Computed values

harmonic transition-state theory on RPBE//rev-vdW-DF2 predicts that the surface reaction CHCCCHCHO(ads) + O(ads) → CHCCCHCO(ads) + OH(ads) on Ir(100) (remark: a lower minimum than the products' lies just after the saddle) has a log10 of the backward rate constant in s⁻¹ (300 °C, per site at unit coverages) of -1.7. harmonic transition-state theory on rev-vdW-DF2 gives the decomposition of surface-bound HCOOH to surface-bound CHOH and O on Ru(10-15) with 5.9 coadsorbed C2H5 per nm² (A = 1.35 nm²) (remark: this method missed its lab check on clean surfaces' barriers; the layer rearranges into a higher form than its reference, and a lower one may exist; the layer rearranges into a lower form than its reference; the layer has a lower arrangement that the search missed; the search may have missed a lower arrangement of the layer) a log10 of the backward rate constant in s⁻¹ (300 °C, per site at unit coverages) of -1.1. harmonic transition-state theory on RPBE//rev-vdW-DF2 gives N2H4* → 2 NH2* on F-precovered Mo(321) (10.8 F/nm²) (A = 1.11 nm²) a log10 of the backward rate constant in s⁻¹ (300 °C, per site at unit coverages) of -8.2.